Calculated properties

compound & space group & case & theory & remark & magnetic moment [μB/atom] \\
\hline
Co7Ti & P-6m2 & (0001) biaxial strain, ε = +0.75% & v2-sregTM & doubtful & 1.09 \\
Cu3Fe2Ge & P63/mmc & - & PBEsol+SOC & - & 0.84 \\
CoPd2 & C2/m & spins ferromagnetic & LAK & - & 0.89 \\
PbFeBa2O6 & Fm-3m & - & PBEsol+U & not the ground state & 0.40 \\
VWTa2Te8 & P3m1 & - & r2SCAN+rVV10 & doubtful: the cells may be in different spin or electronic states, so their differences needn't come from the stated change & 0.08 \\
cubic calcium ruthenium trioxide & - & - & GGA-PBEsol & - & 0.27 \\
VCrRbCl6 & P-31m & - & GGA-PBEsol & - & 0.67 \\
Ni3YB2 & P6/mmm & in the unit cell of YRh3B2 & r²SCAN & - & 0.00 \\